Calculated properties

* Ga3PAsSb(11-20) surface (space group P3m1, trigonal), 8.1 Å thick film: GGA-PBE (remark: doubtful: it includes the strain energy of another functional's geometry) surface energy 0.5 J/m2
* Cd3SeTe2 (space group Imm2), (100) surface, 9.0 Å film: WC (remark: doubtful: it includes the strain energy of another functional's geometry) surface energy 0.3 J/m2
* Co2LaGe2(101) surface (space group I4/mmm, tetragonal), 11.4 Å thick film: GGA-PBE surface energy 1.4 J/m2
* MoSi2-type Hf2Cu (space group I4/mmm), (110) surface, 11.0 Å film: SevenNet-l3i5 (machine-learned potential) surface energy 1.4 J/m2
* Zn2CdMgO4(010) surface (space group Cm, monoclinic), 5.0 Å thick film: MACE-MPA-0 (machine-learned potential) surface energy 0.9 J/m2
* BiPb(110) surface (space group P4/mmm, tetragonal), 12.2 Å thick film: GGA-PBEsol surface energy 0.4 J/m2
* orthorhombic KCNS(010) surface, 9.9 Å thick film: GGA-PBEsol surface energy 0.2 J/m2
* Cd2SSe(11-20) surface (space group P3m1, trigonal), 10.5 Å thick film: Stillinger-Weber (force field) surface energy 0.8 J/m2
* InTa4Te4Se4(001) surface (space group F-43m, cubic), 16.5 Å thick film: r2SCAN meta-GGA surface energy 0.2 J/m2
* B2 CuY(110) surface, 4.8 Å thick film: GGA-PBE (remark: doubtful: it includes the strain energy of another functional's geometry) surface energy 1.1 J/m2
* LiAg2Ga (space group Fm-3m), (110) surface, 9.0 Å film: SevenNet-l3i5 (machine-learned potential) surface energy 0.6 J/m2
* orthorhombic ZnSiN2(100) surface (space group Pna21, orthorhombic), 13.1 Å thick film: GGA-PBE (remark: doubtful: it includes the strain energy of another functional's geometry) surface energy 2.1 J/m2
* fergusonite NbLaO4(010) surface, 5.7 Å thick film: PET-MAD-S 1.6+D3(BJ) (machine-learned potential) surface energy 1.2 J/m2
* cubic Ag2O(111) surface (space group Pn-3m, cubic), 8.2 Å thick film: GGA-PBEsol surface energy 0.6 J/m2
* LuThAl6 (space group P-6m2), (11-20) surface, 15.7 Å film: r²SCAN+D3(BJ)-ATM surface energy 1.6 J/m2
* face-centered cubic Pd(001) surface, 13.7 Å thick film: EAM (force field) surface energy 1.6 J/m2; vs observed: Pd (fcc, Fm-3m): mean surface energy 2.1 J/m²